Calculations on the (11-20) surface of TaVB4 (P6/mmm) (7.6 Å film) with PBEsol yield a WF of 5.0 eV.
With rev-vdW-DF2, we obtain for the (101) face of Hf₃Si₂ (P4/mbm, #127) (d_slab = 4.8 Å) a density of states within about 0.2 eV of the Fermi energy of 0.888 states/eV per atom.
With HSE12s, we obtain for the (11-20) surface of Zr2WVC4 (R3m) (6.3 Å film) a density of states within about 0.2 eV of the Fermi energy of 0.295 states/eV per atom.
With HSE06, we obtain for the (100) face of HfSc₂Ge₂ (P4/mbm, #127) (d_slab = 10.7 Å) a WF of 3.6 eV.